Simulation summary

When β-lithium beryllium silicate is calculated with hybrid DFT (HSE06), the calculated minimum vertical gap between the valence and conduction bands is 8.39 eV.

We ran hybrid DFT (HSE06) on C$_4$N$_4$S$_3$ [P2$_1$/m, #11] and found that its calculated minimum vertical gap between the valence and conduction bands is 3.06 eV.

We ran hybrid DFT (HSE06) on Ba$_5$Bi$_2$O$_2$ [P4/mmm, #123] and found that its calculated minimum vertical gap between the valence and conduction bands is 0.71 eV.

We ran hybrid DFT (HSE06) on CuCdVO$_4$ [Cmcm, #63] and found that its calculated minimum vertical gap between the valence and conduction bands is 2.43 eV.